Simulation summary

We ran r2SCAN+rVV10 on the band of the Si-O stretch of OH bonded to Si (the lower in wavenumber of 2 such; 2 modes per cell) at the reacting site after the step O-H* + Si(nPr)(OMe)3 → O-Si(OMe)3* + C3H8 on amorphous SiO2 slab bearing 4.1 OH per square nanometer of surface (simulation cell of 1.5 nm²) (remark: such values missed their lab check in r2SCAN+rVV10; one small patch, and a learned potential made the glass; the product may have lower forms) and found that its min. harmonic freq. in the band is 925 cm-1 and its highest harmonic frequency in the band is 941 cm-1.
We ran r2SCAN+rVV10 on the band of the rock of CH3 bonded to In (4 modes per cell) at the reacting site after the step InMe3 → InMe2* + Me* on Ru(0001) with 0.25 ML of O in hcp hollows, (2×2) (simulation cell of 1.0 nm²) (remark: such values missed their lab check in r2SCAN+rVV10; the product may have lower forms) and found that its min. harmonic freq. in the band is 677 cm-1 and its highest harmonic frequency in the band is 754 cm-1.
When the band of the N-H stretch of hydrogen-bonded NH bonded to two Si (2 modes per cell) on amorphous Si3N4 with 4.3 F and 4.3 NH per nm² (simulation cell of 1.2 nm²) is calculated with r2SCAN+rVV10 (remark: such values missed their lab check in r2SCAN+rVV10; one small patch, and a learned potential made the glass), the min. harmonic freq. in the band is 3507 cm-1 and the highest harmonic frequency in the band is 3534 cm-1.